Computed values

Calculations on CoCl3 (C2/m) with r2SCAN+rVV10 yield a median of the energy distribution of optical transitions of 4.059 eV.

Calculations on Ca2CN2H2 (P-3m1) with DFT (PBEsol) yield an elastic stiffness c13 of 40.32 GPa, an elastic stiffness c33 of 134.8 GPa, an elastic stiffness c44 of 9.13 GPa, a Voigt-Reuss-Hill Poisson ratio ν_VRH of 0.351, an isotropic aggregate V_P of 6.381 km/s and a shear sound speed (polycrystalline) of 3.057 km/s.

With DFT (LDA), we obtain for Hf2CuCo3 (P6_3/mmc) a near-Fermi-level density of states (DOS, window half-width ≈ 0.4 eV) of 1.203 states/eV per atom and a highest spin moment of any atom of 0.000 Bohr magnetons.

Calculations on ZnAl2SnN4 (I-42m) with DFT (PBEsol) yield a calculated bandgap of 1.58 eV.